Computed values

Calculations on SnInAg2 in #187 with PET-MAD-S 1.6 (machine-learned potential) yield a volume of 21.3 Å³ per atom. With GW (G₀W₀@PBE), we obtain for AlGaN2 in #156 (ordering with P3m1 symmetry, 33% of pairs unlike) a calculated band gap of 3.88 eV. Calculations on YSc2N3 in #164 with SevenNet-l3i5 (machine-learned potential) yield a bulk modulus of 175 GPa. With PW91, we obtain for B27 FeB (spin polarization neglected) (remark: doubtful: it includes the strain energy of another functional's geometry) an energy relative to the ferromagnetic start of 114.8 meV per Fe atom. Calculations on ZnMgO2 in #123 (-4.5% uniaxial deformation along [100], cell otherwise fixed) with PET-OMat-S (machine-learned potential) yield an energy relative to the unstrained cell of 20.07 meV/atom and a uniaxial stress, positive in tension of -15.14 GPa. With revPBE, we obtain for a 2D slab of Bi2Te3 an ionization energy of 5.40 eV. With PET-OMAD-S (machine-learned potential), we obtain for Pb2CGe in #160 a shear modulus (Hill average) of 18.28 GPa, a Young's modulus (Hill average) of 48.97 GPa, an elastic constant C11 of 70.89 GPa, an elastic constant C12 of 37.20 GPa, an elastic constant C13 of 38.48 GPa and an elastic constant C33 of 90.26 GPa. With DFT-PBE, we obtain for Ag6TeSe5 in #156 (under biaxial strain of -4.5% in the (0001) plane) a density of states within about 0.4 eV of the Fermi level of 0.348 states/eV per atom, an energy relative to the unstrained cell of 24.75 meV/atom and a mean in-plane stress, positive in tension of -3.271 GPa. With PET-MAD-S 1.6 (machine-learned potential), we obtain for cinnabar-type HgTe (under biaxial strain of +2.25% in the (0001) plane) a lowest optical phonon at the zone centre (negative if imaginary) of 25.22 cm⁻¹. Calculations on V2CdZnO7 in #5 (ordering with C2 symmetry, 100% of pairs unlike) with PET-OMAD-S (machine-learned potential) yield a volume of 12.9 Å³ per atom. Calculations on TaGe2Sb in R3m with DFT-PBEsol yield a density of states within about 0.2 eV of the Fermi level of 0.552 states/eV per atom and a mean Fermi velocity of 3.836 10⁵ m/s. Calculations on Pt3Pd3Sb2 in I-4m2 with MACE-MPA-0 (machine-learned potential) (remark: without LO-TO splitting) yield a highest zone-center phonon of 165 cm⁻¹.